Computed values

According to DFT-r2SCAN, AlGeO3 (space group P-31m) has a nearest neighbours (Ge–O) of 1.78 Å and a nearest neighbours (Al–O) of 1.89 Å. According to DFT-r2SCAN, Cd3Al2Si3O12 (space group Ia-3d) (remark: without LO-TO splitting) has a highest zone-center phonon frequency of 1004 cm⁻¹. At the r2SCAN and HSE06 level, Sm3NiAlS7 (space group P63) shows a strongest infrared line of 210 cm-1, a strongest infrared line's intensity of 981 km/mol, a total infrared intensity of 5499 km/mol and a highest polar longitudinal frequency of 498 cm-1. According to DFT-r2SCAN, dinickel boride (Ni2B) (space group I4/mcm) has a plasma energy of 5.1 eV, a root mean square Fermi speed of 0.38 ×10⁶ m/s, a states of both spins at Fermi level of 0.57 per eV per atom, an electron phonon coupling lambda of 0.21, a transport electron phonon coupling of 0.21 and a phonon energy below which half of the transport coupling lies of 25 meV. According to DFT-r2SCAN, ordered MoTe0.5S1.5 (space group P3m1) has a mean electronic permittivity of 13.50, a mean static permittivity of 14.1, a mean polar phonon of 26 meV and a mean phonon of 32 meV. According to r2SCAN+rVV10, Sr5Al2As6 (space group Pbam) (at 600 K) has a frequency below which heat is carried (50%) of 43 cm-1 and a frequency below which heat is carried (90%) of 117 cm-1. According to r2SCAN+rVV10, Cs2PdI2Br4 (space group I4/mmm) has a highest phonon frequency of 259 cm-1, a highest longitudinal phonon frequency at gamma of 259 cm-1, a mean phonon frequency of 90 cm-1, a Debye temperature of the mean phonon frequency of 173 K, a widest phonon gap of 60 cm-1 and a zero point energy of 16.8 meV/atom. According to DFT-r2SCAN, SrSnSi3O9 (space group P-6c2) has an electronic permittivity of 2.71, an ionic permittivity of 4.61, a refractive index of 1.65, a birefringence of 0.010, a reflectance below the gap of 0.060 and an electronic polarisability of 16.3 Å³ per formula unit.